DFT results

At the MACE-MPA-0 (machine-learned potential) level, ZrGe3O8 (P2/c) (P2/c order with 50% unlike pairs) shows a formation energy of -2.1 eV per atom.
According to EAM (force field), cubic Laves phase Au2Pb ((001) in-plane biaxial strain of +0.8%) has a total energy per atom referenced to zero strain of 0.751 meV atom⁻¹ and a ⟨σ∥⟩ (tension positive) of 0.707 GPa.
At the rVV10 level, PbGeSe3 (#156) ((0001) in-plane biaxial strain of +3%) shows an electronic DOS in a window of about ±0.2 eV centered on the Fermi energy of 0.506 states/eV per atom, a total energy per atom referenced to zero strain of 7.452 meV atom⁻¹ and a ⟨σ∥⟩ (tension positive) of 1.557 GPa.
At the DFT (PBEsol) level, the Sr-Ca-Cd-Bi compound SrCaCd4Bi4 (#10) shows an atomic volume of 31 Å³/atom.